{"formula": "ScRhSi2", "sg": "Pnma", "case": "(011) surface", "xc": "DFT-r2SCAN", "surface energy [J/m²]": 1.84}
{"formula": "SrCu2As2", "sg": "I4/mmm, No. 139", "xc": "r2SCANh", "volume [Å³ per atom]": 18.8}
{"formula": "TiSn(BO3)2", "sg": "R-3, No. 148", "xc": "DFT-HSE06", "calculated band gap [eV]": 3.21}
{"formula": "Sr3Ga2O6", "sg": "R3, No. 146", "xc": "HSEsol", "magnetic moment [μB per atom]": 0.00}
{"formula": "YIr4B4", "sg": "P4_2/n, No. 86", "xc": "DFT-r2SCAN", "elongation of the equilibrium shape": 1.18, "flatness of the equilibrium shape": 1, "share of the equilibrium shape on its main form of face [%]": 27, "mean surface energy of the equilibrium shape [J/m²]": 1.98, "formation energy of a 5 nm particle [eV per atom]": -0.426, "sphericity of the equilibrium shape": 0.95}
{"formula": "Pd4Cu5", "sg": "Immm, No. 71", "xc": "DFT-r2SCAN", "density [g/cm³]": 10.47, "energy above competing phases [meV/atom]": 30, "cohesive energy [eV/atom]": 4.08, "states at Fermi level [per eV per atom]": 0.37}
{"formula": "Ti4AlC3(10-10) slab", "sg": "P6_3/mmc, No. 194", "xc": "DFT-PBEsol", "surface energy [J/m²]": 2.29}
{"formula": "CuIn3P2S2", "sg": "P-4m2", "case": "(001) surface", "xc": "DFT-r2SCAN", "surface energy [J/m²]": 0.28}
{"formula": "MgZn7Si8Sb4As12", "sg": "P1, No. 1", "xc": "r2SCANh", "formation energy [eV per atom]": -0.23}
{"formula": "Ag16CuZn7Sn8Te8S24", "sg": "Cm, No. 8", "xc": "r2SCAN+rVV10", "magnetic moment [μB per atom]": 0.00}
{"formula": "MgSnAsP(11-2) slab", "sg": "Cc, No. 9", "xc": "DFT-r2SCAN", "surface energy [J/m²]": 0.79}
{"formula": "CuGeAsS", "sg": "Pmm2", "xc": "DFT-r2SCAN", "magnetic moment [μB per atom]": 0.00}